{"compound": "intermetallic LaMgNi2", "space_group": "P63/mmc", "method": "r2SCAN", "Mg NQCC (absolute value) [MHz]": 14.7, "highest-frequency Mg NQR line [MHz]": 4.42, "EFG tensor eigenvalue Vzz for Ni [×10²¹ V/m²]": 4.23, "Ni quadrupolar asymmetry parameter ηQ": 0.00, "Ni NQCC (absolute value) [MHz]": 16.6, "highest-frequency Ni NQR line [MHz]": 8.28}
{"compound": "copper mercury gallium sulfide (CuHg2GaS4)", "space_group": "I-4", "method": "r2SCAN", "Ga NQCC (absolute value) [MHz]": 2.91, "highest-frequency Ga NQR line [MHz]": 1.46, "EFG tensor eigenvalue Vzz for S [×10²¹ V/m²]": 4.55, "S quadrupolar asymmetry parameter ηQ": 0.95, "S NQCC (absolute value) [MHz]": 7.63, "highest-frequency S NQR line [MHz]": 4.35}
{"compound": "KScNb6Cl18", "space_group": "R3", "method": "r2SCAN", "Sc NQCC (absolute value) [MHz]": 1.21, "highest-frequency Sc NQR line [MHz]": 0.260}
{"compound": "TaIrAl", "space_group": "I4mm", "method": "r2SCAN", "Al NQCC (absolute value) [MHz]": 4.12, "highest-frequency Al NQR line [MHz]": 1.24}